Calculated properties

| Crystal | Space group | System | Method | Remark | Defect formation enthalpy ΔH_f [eV] |
|---|---|---|---|---|---|
| tetragonal Ga2Nb5Sb | I4/mcm | neutral Nb self-interstitial, 32-atom cell, from the pure elements | SevenNet-l3i5 (machine-learned potential) | doubtful | 4.34 |
| trigonal In2CuNiPd | P3m1 | neutral Cu-on-Pd antisite (next to 3 Cu, 5 In and 3 Ni), 30-atom cell, from the pure elements | MS0 | doubtful: it includes the strain energy of another functional's geometry | 0.76 |
| tetragonal TiGeO4 | I4_1md | neutral Ti vacancy defect, 48-atom cell, from the pure elements | WC | doubtful: it includes the strain energy of another functional's geometry | 15.24 |
| rhombohedral TiZrAs2 | R3m | neutral Ti vacancy defect, 28-atom cell, from the pure elements | GAM | doubtful: it includes the strain energy of another functional's geometry | 1.45 |
| orthorhombic Ti2Zr2HfN5 | Immm | neutral Zr vacancy defect, 50-atom cell, from the pure elements | MACE-MPA-0 (machine-learned potential) | - | 2.71 |
| cubic Cu2Ti3O | P4_132 | neutral Cu vacancy defect, 24-atom cell, from the pure elements | LDA | doubtful: it includes the strain energy of another functional's geometry | 2.31 |
| monoclinic TlNaS3 | Cm | neutral S-on-Tl antisite, 30-atom cell, from the pure elements | vdW-DF-cx | doubtful: it includes the strain energy of another functional's geometry | 1.65 |
| orthorhombic AlCuSeTe | I2_12_12_1 | neutral Cu vacancy defect, 32-atom cell, from the pure elements | HSE06 | doubtful: it includes the strain energy of another functional's geometry | 1.21 |
| RbMnO2 | P-1 | neutral O vacancy (site 4 of 6), 24-atom cell, from the pure elements | r²SCAN+rVV10 | not the ground state; doubtful: the run may have ended in a false, metastable or unconverged electronic or spin state | 4.56 |
| TaMo4 | I4/mmm | neutral O interstitial, 25-atom cell, Ta-rich | HSE06 | doubtful: it includes the strain energy of another functional's geometry | -0.48 |
| tetragonal Al9NiRu2Ti4 | P4mm | neutral Ti vacancy defect (site 4 of 4), 32-atom cell, from the pure elements | GGA-PBEsol | - | 1.93 |
| trigonal Bi2VZr3Hf3 | P31m | neutral vanadium self-interstitial, 27-atom cell, from the pure elements | r²SCAN+D3(BJ)-ATM+SOC | doubtful: it includes the strain energy of another functional's geometry | 2.66 |
| rhombohedral AuCo3Sb12 | R-3 | neutral Co-on-Sb antisite (next to 2 Co), 32-atom cell, from the pure elements | MS-B86bl | doubtful: it includes the strain energy of another functional's geometry | 1.80 |
| cubic RhZrAs | F-43m | neutral Zr vacancy defect, 24-atom cell, from the pure elements | r²SCAN | - | 5.12 |
| Hf2CrMn3 | R-3m | neutral Cr vacancy, 24-atom cell, from the pure elements | GGA-PBEsol | - | 3.00 |
| NiCuAl4 | P-3m1 | neutral Al vacancy (12-fold site), 24-atom cell, from the pure elements | LDA | doubtful: it includes the strain energy of another functional's geometry | 1.54 |
| orthorhombic Hg2Ba | Imma | neutral Ba vacancy defect, 24-atom cell, Ba-rich | BLYP | doubtful: it includes the strain energy of another functional's geometry | 3.16 |
| Hg6SeTe5 | Pm | neutral Te vacancy (site 1 of 5), 24-atom cell, from the pure elements | GGA-PBEsol | - | 1.32 |
| MgCd2Zn2O5 | Cm | neutral Mg interstitial, 30-atom cell, from the pure elements | r²SCAN | - | -0.13 |
| Ag2IrF6 | P-31m | neutral O interstitial, 27-atom cell, from the pure elements | SevenNet-0 (machine-learned potential) | - | 0.47 |
| orthorhombic PtIrZr2Si2 | Pmn2_1 | neutral Zr-on-Ir antisite, 24-atom cell, from the pure elements | rMS-RPBEl | doubtful: it includes the strain energy of another functional's geometry | 2.31 |
| tetragonal CuHfGeSi | P4/nmm | neutral Ge vacancy defect, 32-atom cell, from the pure elements | BEEF-vdW | doubtful: it includes the strain energy of another functional's geometry | 1.21 |
| tetragonal Al3AgMn2 | P4/mmm | neutral Ag-on-Al antisite (next to 4 Ag, 4 Al and 4 Mn), 24-atom cell, from the pure elements | HSE06 | doubtful: it includes the strain energy of another functional's geometry | 0.49 |
| monoclinic Al9Ni2 | P2_1/c | neutral Al vacancy defect (site 5 of 5), 44-atom cell, Al-rich | HSE06 | doubtful: it includes the strain energy of another functional's geometry | 1.05 |